Calculated properties

AsAuBa2 (R-3m) was studied in hybrid DFT (HSE06), where its effective mass of electrons equals 0.32 m_e.